compound & space group & functional & remark & share of the crystal's semilocal gap that the face keeps [%] \\
\hline
tetragonal thulium silver sulfide (TmAgS$_{2}$) & I4$_{1}$md & derived from a search for surface states (r2SCAN) & a learned potential puts a cut that couldn't be used 0.08 J/m² lower; 4f levels left out & 94 \\
chalcopyrite magnesium silicon arsenide & I$\bar{4}$2d & derived from a search for surface states (r2SCAN) & may differ on a face or cut of like energy & 71 \\
monoclinic Cu$_{2}$MgBeAl$_{2}$Te$_{4}$Se$_{2}$ & P2 & derived from a search for surface states (r2SCAN) & may differ on a face or cut of like energy & 95 \\
tetragonal zinc beryllium selenide (ZnBeSe$_{2}$) & I$\bar{4}$2d & derived from a search for surface states (r2SCAN+rVV10) & may differ on a face or cut of like energy & 96 \\
tetragonal silver aluminum telluride (AgAl$_{5}$Te$_{8}$) & P$\bar{4}$2m & derived from a search for surface states (r2SCAN+rVV10) & - & 95 \\
tetragonal zinc beryllium aluminum oxide (Zn$_{3}$BeAl$_{8}$O$_{16}$) & P$\bar{4}$m2 & derived from a search for surface states (r2SCAN) & may differ on a face or cut of like energy & 84 \\
chalcopyrite zinc silicon phosphide & I$\bar{4}$2d & derived from a search for surface states (r2SCAN) & - & 64 \\
Ge(SO4)2 & P21/c & derived from a search for surface states (r2SCAN) & may differ on a face or cut of like energy & 63 \\